First-principles data

CsCdIrCl6 (No. 149) by GGA-PBEsol (remark: doubtful) => mean electron mass 3.01 electron masses
N (nitrogen) (No. 2), uniaxial strain ε = -0.75% along [010] by HSE06+D3(BJ) => mean electron mass 1.21 electron masses
BiSe2 (bismuth diselenide) (No. 12), uniaxial strain ε = -2.4% along [010] by rev-vdW-DF2 => mean electron mass 0.20 electron masses
Fr4NaAg3S4 (C2/m), at 4 GPa by GGA-PBEsol => mean electron mass 0.33 electron masses
Li2SnGeS4 (Cm), -1.5% biaxial strain in the (100) plane by HSE06 => mean electron mass 0.45 electron masses
BaAl2Zr2O8 (No. 147) by LDA+U => mean electron mass 0.51 electron masses
BeMnSe2 (No. 122) by r²SCAN (remark: doubtful: two programs disagree under PBEsol) => mean electron mass 2.53 electron masses
monoclinic Cu2SiS3, under 2.5 GPa by r²SCAN => mean electron mass 0.29 electron masses
Pb3CdSeTe3 (No. 8), under 2 GPa by GGA-PBEsol (remark: doubtful: the gap is so narrow that the bands may be inverted) => mean electron mass 0.16 electron masses
ZnAlInS2Te2 (C2) by LDA (remark: doubtful) => mean electron mass 0.16 electron masses
BAlN2 (No. 29) by TPSS => mean electron mass 0.68 electron masses
Mg2RuH6 (Fm-3m), at 6 GPa by r²SCAN => mean electron mass 0.72 electron masses
Al2SeS, sheet by GLLB-SC (remark: doubtful) => mean electron mass 0.59 electron masses
Y2SeO6 (No. 121), -2% (110) biaxial strain by AM05 => mean electron mass 0.78 electron masses
Sc2TiO5 (Cmcm) by GGA-PBEsol => mean electron mass 3.16 electron masses
CsAs4N3O6 (No. 191) by r2SCAN+rVV10 => mean electron mass 0.42 electron masses
C5H5ClIN (P21/m) by r2SCAN+D3(BJ) (remark: doubtful) => mean electron mass 2.72 electron masses
Cs2Te5 (No. 12) by MS1 => mean electron mass 0.31 electron masses
CS14 (R-3m) by rVV10 => mean electron mass 0.50 electron masses
Si2H7NS (Cc), +1.5% biaxial strain in the (001) plane by HSE06 => mean electron mass 0.61 electron masses
Kr (krypton) (No. 225), under 6 GPa by rVV10 => mean electron mass 0.34 electron masses [measured: Kr (solid, Fm-3m) at ambient pressure: electron mass = 0.5 m_e (from Wannier series of methyl iodide impurity, impurity absorption spectra)]
C18H10Cl2O2S2 (No. 2), under 1.5 GPa by HSE06+D3(BJ) (remark: doubtful) => mean electron mass 4.46 electron masses
NaAg2AlF6 (Fm-3m), at 1.5 GPa by GLLB-SC => mean electron mass 0.55 electron masses
C18H12N4 (P-1), at 1 GPa by HSE06+D3(BJ) => mean electron mass 1.03 electron masses
C6Cl8O4 (No. 2) by LDA => mean electron mass 6.91 electron masses
Rb6GaBAs4 (C2) by r²SCAN => mean electron mass 0.36 electron masses
C16H22Br6F2N2Sn (No. 2) by r2SCAN+D3(BJ) => mean electron mass 2.57 electron masses
CAtN (R3m) by TASK (remark: doubtful) => mean electron mass 0.80 electron masses
Cd2LuSbO6 (C2/m) by PBEsol+D3 => mean electron mass 0.24 electron masses
Pb2SeBr2 (No. 166), uniaxial strain ε = -3.6% along [1-100] by r2SCAN+rVV10 => mean electron mass 0.28 electron masses
CsKSe (No. 129) by SCAN => mean electron mass 0.29 electron masses
Al5InP2As4 (No. 156) by r²SCAN => mean electron mass 0.33 electron masses